Calculated properties

At the LDA level, polar orthorhombic (Pca21) Hf0.5Zr0.5O2 with La on 6.25% of the cation sites and Cl on 3.12% of the anion sites (stress-free, one quasi-random Hf15Zr15La2O62Cl2 cell, single domain, axis 1 the long one and 3 along the polarization as counted from fluorite) (remark: not checked against measurements) shows a piezoelectric coefficient d33 of -3.7 pm/V, a piezoelectric coefficient d31 of -0.9 pm/V, a piezoelectric coefficient d32 of -2.8 pm/V, a piezoelectric coefficient d15 of -1.6 pm/V, a piezoelectric coefficient d24 of 8.0 pm/V and a clamped-film piezoelectric coefficient d33,f along c of -5.05 pm/V.
According to ωB97M-V/SMD//B3LYP-D4, the aqueous oxidation of the Si-Ge bond of Si(OH)2F-GeH3 (a cluster model of SiGe) by HO2⁻ (3 further explicit waters, etchant at 1 mol/L, multistep oxidation) (remark: this method missed its lab check; the vibrations don't confirm a saddle; ωB97M-V's barriers for Ge and SiGe are far above those from measured etch rates) has an activation free energy at 25 °C (largest rise from the reactants or any earlier minimum) of 32.7 kJ/mol and a base-10 logarithm of the per-bond Eyring rate in s⁻¹ at 25 °C and an etchant concentration of 1 mol L⁻¹ of 7.1.
According to HISS, O vacancy with 2 added H atoms near the monoclinic HfO2(001)/amorphous SiO2 interface (distance to interface 1 = 0.2 Å, in m-HfO2) (remark: one site in one model; the passivant doesn't stay bonded at the defect; the defect moves or rebonds away from this site; a nearby site is lower; a lower state of another sort isn't counted; includes a wider rearrangement of the stack; the same calculation in HSE06 missed its lab check) has a (+4/+2) charge transition level above the VBM of monoclinic HfO2 of 3.89 eV.
At the r2SCAN ΔSCF level, a defect pair of a Mg-on-Ga substitution and a Te-on-P substitution in zinc-blende gallium phosphide (charge 0, atom: Mg with 3 P at 2.43 Å and 1 Te at 2.72 Å, part of the defect) (remark: such values missed their lab check, which had only other elements; one k-point can split like atoms by about 0.3 eV; the frozen core may make Mg's shifts 10 to 20% too large) shows a Mg 2p binding energy minus that of magnesium substituting for gallium in charge state -1 of 0.53 eV, an initial-state component of the Mg 2p XPS chemical shift, referenced to magnesium substituting for gallium in the -1 charge state of 0.55 eV and a Mg 2p XPS shift due to final-state effects (referenced to magnesium substituting for gallium in the -1 charge state) of -0.02 eV.
According to r2SCAN-D4//ωB97X-D3(BJ), the gas-phase oxidative addition Rh(hfac)(CO)2 + CH3OH → RhH(CH3O)(hfac)(CO)2 (hfac: hexafluoroacetylacetonate) (remark: the same calculation in ωB97M-V missed its lab check on transition metals' reaction enthalpies; a species has a lower, rearranged form) has a ΔH of reaction at 298 K of 71.0 kJ/mol.
According to rev-vdW-DF2, an ordered monolayer of the phosphonic acid C11H26NO3P (R-PO(OH)2 → RPO3H* + H*, R = 11-aminoundecyl, H* on a surface anion) on uncoated AlN(10-10) substrate (packing density 3.24 molecules/nm², 1 per supercell) (remark: this kind of calculation missed its lab check; such changes were mostly too negative; protons moved, so the layer isn't quite the equation's product) has a vacuum level shift ΔE_vac on coating, excluding band bending of 0.01 eV.
According to PBEsol on HSE06 geometries, Al on Zr's site next to Y on Zr's site in HfZrO4 (Pc) (polar orthorhombic phase, Hf and Zr in alternate (001) planes, charge -1, spin 1/2, about C1 symmetry, nucleus: Hf with 7 O at 2.03 to 2.30 Å, 2.3 Å from the atom with the most spin) (remark: this charge is never the stable one) has a Voronoi spin population of the atom of -0.006 electrons.
At the r2SCAN+rVV10 on rescaled r2SCAN geometries level, I trapped at a vacancy in Pt (Fm-3m) (remark: not checked against measurements; run without spin, though r2SCAN would give the crystal moments; the small cell strains the interstitial, raising its energy) shows a log₁₀ cv for 50% I trapping at 100 °C (cv in vacancies per host atom) of -79.8, a log₁₀ cv for 50% I trapping at 400 °C (cv in vacancies per host atom) of -44.4 and a log₁₀ cv for 50% I trapping at 800 °C (cv in vacancies per host atom) of -28.0.
According to r2SCAN ΔSCF on r2SCAN+rVV10 geometries, a Nb atom (bonded to 5 Cl, and to O of the surface) of intact adsorbed NbCl5 on silicon (100) surface (2×1) whose dimers each carry one hydrogen atom and one OH group, with all the groups on the same side of the row (0.85 nm⁻² coverage) (remark: not checked against measurements; the surface is metastable, as it has a lower form; less sure, as electrons probably drifted into a level that the hole pulls down; less sure for a transition metal in a compound) has a ΔEB(Nb 3d5/2) relative to Nb bound to 5 Cl in NbCl5(g) of -3.41 eV and a final-state component ΔE_final of the Nb 3d5/2 shift from Nb bonded to 5 Cl in NbCl5 gas of -2.79 eV.
At the TASK on r2SCAN geometries level, InGaZnO4 (R3m) with Sc on 6.25% of the Zn sites (7.7×10²⁰ cm⁻³) (crystal with Ga and Zn in separate layers, periodic array of neutral dopants, at the undoped r2SCAN lattice, no spin-orbit coupling) (remark: not checked against measurements) shows a root-mean-square matrix element for electron scattering by dopants, multiplied by the cell volume, at wavevector transfer 0.60 Å⁻¹ and 1.09 eV from the band edge of 16 eV Å³.
According to B3LYP-D4/C-PCM with no outer waters, the aqueous [WO2(C2HO4)2(C2H2O4)(H2O)] complex (distorted octahedral, singlet, ligand bound by 3 carboxyl O, protonated at carboxyl O ×4; ligand, in any protonation state: oxalate) has an O–H bond length for the most positively charged H of 0.973 Å, a vibrational zero-point energy of 411.1 kJ/mol and a coordination number of tungsten of 6.
At the r2SCAN level, an O atom (neighbours Ga at 1.84 Å (which has 3 O), Ga at 1.88 Å (4 O), Zn at 2.02 Å (4 O); 3.26 Å from the defect) at an O vacancy with one H 3.9 Å away (charge 0; as H on metal; the missing O was bonded to 2 Ga and 1 Zn; the metals nearest to the vacant site are Zn at 1.4 Å, Ga at 1.9 Å, Ga at 2.3 Å, Zn at 3.1 Å and Zn at 3.7 Å) in amorphous In-Ga-Zn oxide (In:Ga:Zn = 1:3:2) (remark: a learned potential made the glass; this form is never the stable one in HSE06) shows an integrated s spin density within the atom's PAW sphere of 0.004 electrons and a p component of the local spin magnetization in the PAW sphere of 0.053 electrons.
At the rev-vdW-DF2 level, an adatom of Cl on free-standing monolayer WS2 (2H) under 2% biaxial compression (remark: such values missed their lab check) shows a trap level Et − Ev (+1/0) of -0.18 eV, a donor ionization energy (+1/0) of 2.05 eV, a vacuum-referenced (+1/0) charge transition level of -6.02 eV, an acceptor ionization energy (0/−1) of 0.87 eV, a trap depth Ec − Et (0/−1) of 1.01 eV and a vacuum-referenced (0/-1) charge transition level of -4.98 eV.
At the LDA level, Ruddlesden-Popper-type Ca4Ti3O10 ((001) film at +2% biaxial strain, space group Pc, the ideal Ruddlesden-Popper cell's axes a ≤ b, single domain at 0 K and fixed strain) (remark: the same calculation in r2SCAN+rVV10 missed its lab check; the Ruddlesden-Popper cell can't hold tilts that may lower it; the cell is polar, so this may be a frozen ferroelectric's response) shows a minimum eigenvalue of the total (electronic + ionic) dielectric tensor of 27.5, a second-largest principal static dielectric constant of 89.8 and a static relative permittivity εr (maximum principal value) of 97.5.
At the PBEsol level, the band of the bend of OH bonded to Si (mixed with the Si-O stretch of OH bonded to Si; motion of the slab's own bonds; the higher in wavenumber of 2 such; one mode per cell) at the reacting site before the step O-SiMe3* + [AlMe2(OiPr)]2 → O-Al2Me3(OiPr)2* + SiMe4 (earlier: SiMe3(NMe2) binds at O-H and loses NMe2 as HNMe2) on α-cristobalite SiO2(101) surface with 4.9 single silanol groups per nm² (supercell cross-section 1.6 nm²) (remark: such values missed their lab check in r2SCAN+rVV10) shows a harmonic normal-mode frequency of 966 cm⁻¹.
At the ωB97X-D3(BJ) level, the vapor-phase conversion of HfCl4 and BBr3 into HfBrCl3 and BBr2Cl by exchange of ligands shows an entropy change of the reaction at 298 K and 1 bar of 18.3 J/(mol K) and a reaction zero-point energy change ΔE_ZPE of 0.5 kJ/mol.
According to PBEsol on HSE06 geometries, Mg on Si's site next to vanadium (V, which isn't a vacancy) on Si's site in 4H-SiC (P63mc) (4H polytype, charge -2, spin 1/2, on the quasi-cubic site of Si and the quasi-cubic site of Si, about C1 symmetry, nucleus: Si with 4 C at 1.82 to 1.90 Å, 3.05 Å from the atom with the most spin) (remark: the isotropic part lacks core polarization) has an A_iso(²⁹Si) of -38.9 MHz and a ²⁹Si anisotropic HFCC A_aniso (A∥ = A_iso + 2A_aniso) of -1.19 MHz.
According to HSE06, a V_O–N complex near the Al2SiO5/GaN(0001) interface (0.8 Å into amorphous Al2SiO5 from interface 1 (Ga face, (0001), of GaN)) (remark: one site in one model; not checked against measurements) has a binding energy with respect to atomic N (positive = exothermic binding), q = +1 → +1 of 3.11 eV, a binding energy with respect to atomic N (positive = exothermic binding), q = 0 → 0 of 5.06 eV and a binding energy relative to an isolated N atom with the Fermi level at the conduction band minimum of GaN (positive = bound) of 6.12 eV.
At the r2SCAN-D4//ωB97X-D3(BJ) level, the gas-phase ion-pair formation e⁻ + Ga(OH)(Me-amd)2 → Ga(Me-amd)2⁺ + OH⁻ + e⁻ (Me-amd: N,N'-dimethylacetamidinato) (remark: not checked against measurements) shows a thermochemical reaction threshold ΔE(0 K) of 7.11 eV.
According to G0W0@ωB97X-D3(BJ)//ωB97X-D3(BJ), gaseous Mo(NtBu)H2 (name: (tert-butylimido)dihydridomolybdenum) (remark: not checked against measurements) has an ionization energy of occupied level 7, counted from the highest, degenerate levels grouped of 11.3 eV, an ionization energy of occupied level 8, counted from the highest, degenerate levels grouped of 11.5 eV, an ionization energy of occupied level 9, counted from the highest, degenerate levels grouped of 12.7 eV, an ionization energy of occupied level 10, counted from the highest, degenerate levels grouped of 13.1 eV, an ionization energy of occupied level 11, counted from the highest, degenerate levels grouped of 13.5 eV and an ionization energy of occupied level 12, counted from the highest, degenerate levels grouped of 14.3 eV.
According to r2SCAN+rVV10, a single P atom adsorbed on monolayer MoSe2 has a nearest-neighbour distance to Se at the saddle point for the most facile hop of 2.33 Å, a height above the topmost atom of the clean surface at the saddle point of the lowest-barrier hop of 1.77 Å, a QTAIM (Bader) charge at the saddle point of the lowest-barrier hop of 0.06 e and an unsigned Hirshfeld spin moment of the adatom in the transition state for the easiest hop of 0.28 μ_B.
At the LAK on r2SCAN geometries level, an O atom (bonded to 2 Ga and 1 Zn; to 1 Ga and 2 Zn without the defect; 2.37 Å from the defect) at an O vacancy (charge +2; the missing O was bonded to 1 Ga and 3 Zn; nearest metals Zn at 1.7 Å, Ga at 2.3 Å, Ga at 2.6 Å, Zn at 2.8 Å and Zn at 2.8 Å) in amorphous In-Ga-Zn oxide (In:Ga:Zn = 1:3:6) (remark: such values missed their lab check; a learned potential made the glass; includes a lasting rearrangement of the glass) shows a ¹⁷O quadrupole coupling constant (C_Q) of 4.67 MHz.
According to LC-ωPBE-D3(BJ)/SMD//B3LYP-D4, the oxidation of the In–P bond in the InP cluster model In(OH)2(H2O)-PH2 by H2O2 in aqueous solution (stepwise oxidation mechanism, +1 explicit H2O, 1 M etchant) (remark: this method missed its lab check; includes the metal's uptake of water; the metal may hold too few waters) has a ΔG(TS4) vs. separated reactants (In–P cleavage, 25 °C) of -280.6 kJ/mol and a relative Gibbs energy of the post-reaction complex (25 °C, separated reactants as zero) of -307.7 kJ/mol.
At the r2SCAN level, C_O with an additional H near the a-SiO2/a-InGaZnO4 interface, model 2 (depth in a-InGaZnO4 = 1.9 Å, relative to interface 1) (remark: one site in one model; one charge is only metastable; the glass itself may hold the carrier; includes a wider rearrangement of the stack; its depth differs with its charge; the same calculation in HSE06 missed its lab check) shows an ε(+3/+2) − E_VBM, a-InGaZnO4 of 2.07 eV.